{"compound": "monoclinic Sn2S3Se", "space_group": "C2/m", "system": "sheet, 1-layer", "method": "r²SCAN", "ionization energy [eV]": 6.58}
{"compound": "orthorhombic PbSn2Te3", "space_group": "Immm", "system": "(100) surface plane, thickness t = 9.0 Å", "method": "HSE", "calculated band gap [eV]": 1.02}
{"compound": "V11Fe", "space_group": "C2/m", "system": "neutral V vacancy (site 1 of 5), 24-atom cell, Fe-rich", "method": "r²SCAN+rVV10", "formation energy [eV]": 2.53}
{"compound": "tetragonal MgNb2Ir3", "space_group": "P4/mmm", "system": "neutral antisite Ir on the Mg sublattice (Ir_Mg), 24-atom host supercell, chemical potentials taken from the elemental phases", "method": "r²SCAN+SOC", "formation energy [eV]": 2.06}
{"compound": "orthorhombic rubidium pentafluoroantimonate (Rb2SbF5)", "space_group": "Cmcm", "system": "(001) surface plane, thickness t = 10.2 Å", "method": "HISS+SOC", "calculated smallest direct gap [eV]": 6.188}
{"compound": "tetragonal LiTl4F5", "space_group": "I4/m", "system": "O substituting for F (O_F) (2-fold site), 1 out of 15", "method": "GGA-PBEsol", "remark": "doubtful: the moment doesn't fit the electron count, so bands are partly filled on this k-mesh", "net spin moment of the cell [μB]": 0.704, "largest spin moment on one atom [μB]": 0.220}
{"compound": "Hf2CuGe", "space_group": "P21/m", "system": "(001) surface, 14.0 Å film", "method": "GGA-PBEsol", "surface energy [J/m²]": 2.33}
{"compound": "tetragonal CuInSn", "space_group": "P4/nmm", "system": "(100) surface plane, thickness t = 6.7 Å", "method": "N12", "surface energy [J/m²]": 0.64}
{"compound": "tetragonal BaCaZn", "space_group": "P4/nmm", "system": "(100) surface plane, thickness t = 9.6 Å", "method": "GGA-PBEsol", "work function [eV]": 2.81}
{"compound": "tetragonal TaPt8", "space_group": "I4/mmm", "method": "GGA-PBEsol", "bulk modulus [GPa]": 287}
{"compound": "monoclinic Pt4Cu3Al", "space_group": "C2/m", "system": "Co substituting for Pt (Co_Pt), 1 out of 16", "method": "optPBE-vdW", "remark": "doubtful: it includes the strain energy of another functional's geometry", "substitution energy [eV]": 1.09}
{"compound": "hexagonal Nb2WCN2", "space_group": "P-6m2", "system": "neutral Nb vacancy defect (v_Nb), calculated in a cell of 24 atoms", "method": "r²SCAN", "mean outward shift of the defect site's first shell of neighbours [Å]": 0.073, "largest shift of a host atom [Å]": 0.229}
{"compound": "orthorhombic In2VO5", "space_group": "Cmcm", "system": "(001) surface plane, thickness t = 5.1 Å", "method": "HSE", "remark": "doubtful", "calculated band gap [eV]": 1.29}
{"compound": "wolframite-type MgWO4", "space_group": "P2/c", "system": "Cd substituting for W, 1 in 4", "experiment": "undoped MgWO4 (wolframite, P2/c): band gap = 4.06 eV (direct, optical absorption)", "method": "HSE", "calculated widest gap near the Fermi level [eV]": 1.923, "calculated gap between filled and empty levels [eV]": 1.001, "net spin moment of the cell [μB]": 4, "largest spin moment on one atom [μB]": 0.922}
{"compound": "orthorhombic tantala (Ta2O5)", "space_group": "Cmmm", "system": "neutral interstitial C (C_i), 28-atom host supercell, chemical potentials taken from the elemental phases", "method": "HSE", "remark": "doubtful: it includes the strain energy of another functional's geometry", "formation energy [eV]": 3.78}
{"compound": "orthorhombic La2InGe", "space_group": "Amm2", "system": "neutral La vacancy defect (v_La) (next to 4 Ge and 3 In), calculated in a cell of 28 atoms", "method": "r²SCAN", "mean outward shift of the defect site's first shell of neighbours [Å]": 0.089, "largest shift of a host atom [Å]": 0.186}
{"compound": "InGa3Se4", "system": "neutral Se vacancy defect (v_Se) (site 2 of 4) in a sheet, calculated in a cell of 32 atoms", "method": "r²SCAN", "calculated widest gap near the Fermi level [eV]": 1.157, "calculated gap between filled and empty levels [eV]": 1.157}
{"compound": "trigonal hafnium molybdate (HfMo2O8)", "space_group": "P-3m1", "system": "sheet, 1-layer", "method": "LAK", "electron effective mass [electron masses]": 0.73}
{"compound": "orthorhombic Sr2Y2Cu2SeSTe4", "space_group": "Amm2", "method": "HSE", "median energy of the optical transitions [eV]": 5.150}
{"compound": "trigonal Ag2IrF6", "space_group": "P-31m", "system": "neutral Ag vacancy defect (v_Ag), calculated in a cell of 27 atoms", "method": "r²SCAN", "density of states within about 0.4 eV of the Fermi level [states/eV per atom]": 0.365, "net spin moment of the cell [μB]": 4, "largest spin moment on one atom [μB]": 0.708}
{"compound": "cubic Sc2RuNi", "space_group": "Fm-3m", "system": "Mg substituting for Sc (Mg_Sc), 1 out of 16", "method": "MACE-MPA-0 (machine-learned potential)", "substitution energy [eV]": 0.96}
{"compound": "monoclinic GaAl5As6", "space_group": "P2", "system": "neutral As self-interstitial (As_i), 24-atom host supercell, chemical potentials taken from the elemental phases", "method": "HSE", "remark": "doubtful: it includes the strain energy of another functional's geometry", "formation energy [eV]": 3.84}
{"compound": "hexagonal ZrRh3Ge2", "space_group": "P63/mmc", "method": "GGA-PBEsol", "lowest optical phonon at the zone centre (negative if imaginary) [cm⁻¹]": 65.18}
{"compound": "Li2NiO2", "space_group": "P-3m1", "system": "(0001) surface, 9.9 Å film", "method": "r²SCAN", "magnetic moment [μB per atom]": 0.40}
{"compound": "orthorhombic Sr2Ag3InBi4", "space_group": "C222", "system": "Mg substituting for Ag (Mg_Ag) (4-fold site), 1 out of 9", "method": "PET-OMAD-S (machine-learned potential)", "substitution energy [eV]": -0.42}
{"compound": "rhombohedral Ba4N2HBr", "space_group": "R-3m", "system": "neutral Ba vacancy defect (v_Ba) (6-fold site), calculated in a cell of 32 atoms", "method": "evGW@r²SCAN", "remark": "doubtful", "calculated widest gap near the Fermi level [eV]": 1.550, "calculated gap between filled and empty levels [eV]": 1.550}
{"compound": "TiAl2", "space_group": "I41/amd", "system": "Bi substituting for Ti, 1 in 8", "method": "r²SCAN-L", "density of states within about 0.4 eV of the Fermi level [states/eV per atom]": 0.522}
{"compound": "cubic TaRuCoAl", "space_group": "F-43m", "system": "Ir substituting for Co (Ir_Co), 1 out of 8", "method": "LDA", "remark": "doubtful: it includes the strain energy of another functional's geometry", "substitution energy [eV]": -0.57}
{"compound": "tetragonal ScFe2Pt9", "space_group": "P4/mmm", "system": "Co substituting for Pt (Co_Pt) (site 4 of 4), 5.56% Co-doped", "method": "r²SCAN", "remark": "not the ground state", "lattice constant a [Å]": 3.908, "lattice constant c [Å]": 11.73, "mean distance from the doped site to its 12 nearest neighbours [Å]": 2.745, "change in volume per atom [%]": -0.927}
{"compound": "monoclinic Mn2GeBr6", "space_group": "C2/m", "system": "sheet, N = 2 layers", "method": "rMS-RPBEl", "electron affinity [eV]": 3.57}
{"compound": "monoclinic Ti2TaMo6", "space_group": "C2/m", "system": "(010) surface plane, thickness t = 19.8 Å", "method": "r²SCAN+SOC", "remark": "doubtful: it includes the strain energy of another functional's geometry", "surface energy [J/m²]": 2.88}
{"compound": "rhombohedral Ir3Pt", "space_group": "R-3m", "system": "(11-20) surface plane, thickness t = 6.8 Å", "method": "HSE", "remark": "doubtful: it includes the strain energy of another functional's geometry", "surface energy [J/m²]": 2.85}